| crystal | space group | case | functional | remark | result | expt. |
|---|---|---|---|---|---|---|
| B2 MnPd | Pm-3m | +1.8% shear strain between [110] and [001] | r2SCAN meta-GGA | not the ground state; doubtful | Fermi-surface average of vF 5.474 10⁵ m/s | - |
| β-MoGe2 | I4/mmm | -3.6% uniaxial strain along [100], other dimensions held | DFT (PBEsol) | - | calculated band gap 0.00 eV | unstrained MoGe2 (phase not stated): band gap = 0 eV (metallic, no gap) |
| chalcopyrite cadmium silicon phosphide | - | +1% biaxial strain in the (100) plane | r2SCAN meta-GGA | - | unit-cell parameter c 10.59 angstrom; mass density 3.917 g/cm^3; average nearest-neighbor distance 2.340 angstrom; shortest Cd–neighbor distance in the first coordination shell 2.572 angstrom; distance from Cd to its farthest first-shell neighbor 2.575 angstrom; out-of-plane strain ε⊥ for the (100) orientation -0.987 % | unstrained CdSiP2 (chalcopyrite, I-42d): density = 4 g/cm³; unstrained CdSiP2 (tetragonal, I-42d): a = 5.678, c = 10.423 Å |
| Hg2Cd4S4TeSe | P1, no. 1 | +3% biaxial strain in the (001) plane | MACE-MPA-0 (machine-learned potential) | without LO-TO splitting | highest-frequency Γ mode without LO–TO splitting 242 cm-1 | - |
| Ga2InP2Sb | Imm2, no. 44 | - | r2SCAN meta-GGA | - | wavenumber of the lowest-lying optical phonon at the Brillouin zone centre (negative if imaginary) 50.08 cm-1 | - |
| AgPdYMg | F-43m, no. 216 | - | DFT (PBEsol) | - | atomic volume 19.5 Å³/atom | - |
| AlCoIrTi | F-43m, no. 216 | on the lattice of HfIrCoAl | HSE06 hybrid DFT | - | N(E) within ~0.2 eV of EF 0.227 states/eV per atom; spin polarization near the Fermi level 100 %; max. atomic spin moment ms 1.738 Bohr magnetons | - |
| ordered In0.5Al0.5Te | I4/mcm, no. 140 | - | r2SCAN meta-GGA | - | electron effective mass 0.40 m₀ | - |
| lanthanum fluoride selenide | P6_3mc, no. 186 | - | r2SCAN meta-GGA | - | atomic volume 24.8 Å³/atom | - |
| AlGa2P2As | P-3m1, no. 164 | - | PBEsol+SOC | - | N(E) within ~0.2 eV of EF 0.424 states/eV per atom | - |
| IrGe | R-3m, no. 166 | - | DFT (PBEsol) | without LO-TO splitting | highest-frequency Γ mode without LO–TO splitting 238 cm-1 | - |
| Sn4SiGe5 | Imm2 | -3% biaxial strain in the (010) plane, other dimensions held | r2SCAN meta-GGA | - | wavenumber of the lowest-lying optical phonon at the Brillouin zone centre (negative if imaginary) 32.38 cm-1 | - |